With PBEsol, we obtain for Nb2Sn3Pb (#43) an electronic DOS in a window of about ±0.4 eV centered on the Fermi energy of 0.539 states/eV per atom, a G_VRH of 50.52 GPa, a Hill Young's modulus EH of 130.5 GPa, a largest normal-mode wavenumber at the simulation cell's Brillouin-zone center of 234.8 1/cm, an excess enthalpy over a mechanical mixture of Fddd NbSn2 and Fddd NbPb2 of 8.378 meV atom⁻¹ and a ν (Hill average) of 0.292.
Calculations on Pb substituting for Al (site 2 of 3) in CoAl5 (P-3m1) (1 in 20) with PBEsol yield an electronic DOS in a window of about ±0.4 eV centered on the Fermi energy of 0.537 states/eV per atom, a spin polarization near the Fermi level of -13.53 %, a total magnetic moment per cell of 1.811 μ_B and a largest on-site spin moment of 0.524 μ_B.
With r²SCAN+rVV10, we obtain for Mn(Ni) in Ti4Ni2O (#227) (1/8 substitution) an electronic DOS in a window of about ±0.4 eV centered on the Fermi energy of 0.812 states/eV per atom, a spin polarization near the Fermi level of 11.72 %, a total magnetic moment per cell of 5.036 μ_B and a largest on-site spin moment of 2.779 μ_B.
With HISS, we obtain for K3Na3Nb8P5O35 (#155) an electronic DOS in a window of about ±0.4 eV centered on the Fermi energy of 0.113 states/eV per atom.
Calculations on tungsten(IV) oxide (WO2) (#14) with PBEsol yield an electronic DOS in a window of about ±0.4 eV centered on the Fermi energy of 0.217 states/eV per atom.
Calculations on a neutral S vacancy (next to 3 Cr) in TaCr3S8 (R-3m) (24-atom cell) with r²SCAN yield an electronic DOS in a window of about ±0.4 eV centered on the Fermi energy of 0.360 states/eV per atom, a spin polarization near the Fermi level of 87.48 %, a total magnetic moment per cell of 16 μ_B and a largest on-site spin moment of 2.761 μ_B.
With PBEsol, we obtain for Hf3Ti5N8 (#166) an electronic DOS in a window of about ±0.4 eV centered on the Fermi energy of 0.374 states/eV per atom.
Calculations on vanadium at the Ti position (8-fold site) in Ti5Ge3 (#193) (1/20 substitution) with HSEsol yield an electronic DOS in a window of about ±0.4 eV centered on the Fermi energy of 0.420 states/eV per atom.